According to PET-OMAD-S (machine-learned potential), MgCu2Ga in Fm-3m, #225 has a cell volume per atom of 13.7 Å^3/atom.
At the HSE06+D3 level, Hf2ZrSSe5 in Cm, #8 ((001)-plane biaxial strain: -2%) shows an a of 6.327 angstrom, a lattice constant b of 10.95 angstrom, a c of 6.337 angstrom, a ρ of 6.619 g/cc, a mean distance to the closest neighbouring atom of 2.588 angstrom and a minimum distance from Hf to its nearest neighbors of 2.513 angstrom.
According to HSE12+SOC, TaNb3C2As2 in P3m1, #156 has an electronic density of states near the Fermi level (within about 0.2 eV) of 0.258 states/eV per atom.
According to HSE06, KHClI in Pm, #6 (under 2 GPa pressure) has a calculated lowest direct band-gap energy E_dir of 4.748 eV.
According to r2SCAN, CaFe2O4-type strontium indate (ε = +2.4% along [001], all other strain components zero) (remark: without LO-TO splitting) has a highest-frequency Γ mode without LO–TO splitting of 570 1/cm.
According to r2SCAN+D3(BJ), Bi2Sb2SeTe5 in C2/m, #12 has a ρ of 6.927 g/cc, a mean distance to the closest neighbouring atom of 3.021 angstrom, an a of 20.84 angstrom, a lattice constant b of 4.292 angstrom, a c of 7.439 angstrom and a conventional-cell β of 96.64 degrees.
At the PBEsol level, InGa3P2Sb2 in R3m, #160 (+3% shear, axes [11-20] and [1-100]) (remark: without LO-TO splitting) shows a highest-frequency Γ mode without LO–TO splitting of 349 1/cm.
According to MACE-MPA-0 (machine-learned potential), LaAlOTe2 in Pca21, #29 has a formation energy from the elements of -1.73 eV atom⁻¹.